Calculated properties

At the RPBE level, the hop of a single V impurity into an adjacent Ru vacancy in hexagonal Ru [P63/mmc] (migration path of 2.7 Å, initial-to-final site vector (1, 1, 0) in crystal coordinates) (remark: not checked against measurements) shows an energy barrier of 1.29 eV.